Calculated properties

orthorhombic UAg2 (Cmcm) | r²SCAN | density of states within about 0.2 eV of the Fermi level: 0.936 states/eV per atom | spin polarisation near the Fermi level: 43.42 % | largest spin moment on one atom: 2.914 μB